Computed values

transition-state theory on r2SCAN+rVV10 gives MoCl5 adsorbed on a full inhibitor layer of hexafluoroacetylacetone (enol) (bound by Hhfac + OH* → C5HO2F6* + H2O; 2.7 per nm²) on amorphous Al2O3 with 7.2 OH per nm² (1.11 nm² cell, gas at 10 Pa) (remark: not checked against measurements; one patch of a glass that a learned potential made; the slab has a lower form; with estimated vibrations) a log10 of the equilibrium fractional coverage of the molecular (non-dissociated) precursor state at 400 °C, ignoring its reactions of -9.8. transition-state theory on rev-vdW-DF2//r2SCAN+rVV10 predicts that H2 adsorbed on a-TiO2 surface terminated by OH (4.1 nm⁻²), with Ru(dmbd)(CO)2 chemisorbed through loss of CO from Ru(dmbd)(CO)3 (lateral cell area 1.46 nm², under 10 Pa of gas) (remark: not checked against measurements; one patch of a glass that a learned potential made) has a log10 of the equilibrium fractional coverage of the molecular (non-dissociated) precursor state at 250 °C, ignoring its reactions of -7.4.